- CH3C(O)2CHC(CH3)O* → acac* + O* on the Mo(111) surface, acac: acetylacetonate: harmonic transition-state theory on RPBE//rev-vdW-DF2 log₁₀ of the forward rate constant kf (s⁻¹) at 200 °C 6.5, log₁₀ of the forward rate constant kf (s⁻¹) at 300 °C 7.7, log₁₀ of the forward rate constant kf (s⁻¹) at 400 °C 8.6, log10(k_rev/s⁻¹) at 300 °C, per site at unit coverages 1.3